We ran PBEsol on PtCo3SnS2 (R-3m) (+1.6% strain along [0001], no Poisson relaxation) and found that its magnetic moment is 0.40 μB per atom.
When a free-standing 2D crystal of ordered W0.5Mo0.5Se2 is calculated with revPBE, the IP is 5.13 eV.